The band of the C-C stretch of CH bonded to two C and Hf (mixed with the bend of CH bonded to two C and Hf; the 2nd highest in wavenumber of 3 such; 6 modes per cell) at the reacting site after the step O-H* + Hf(MeCp)2Me(OMe) → O-Hf(MeCp)2Me* + MeOH on α-cristobalite SiO2(101) with 4.9 single silanols per nm² (1.6 nm² cell) was studied in rev-vdW-DF2 (remark: the product may have lower forms), where its mean length of the stretching bonds equals 1.421 Å.

The band of the umbrella of CH3 bonded to O (2 modes per cell) at the reacting site after the step Si-H* + SiPh(OMe)3 → Si-SiPh(OMe)2* + MeOH on H-terminated Si(100)-(2×1) (one H per dimer atom) (1.2 nm² supercell) was studied in rev-vdW-DF2 (remark: not checked against measurements; the product may have lower forms), where its infrared intensity (per cell, field normal to the surface) equals 0.5 km/mol.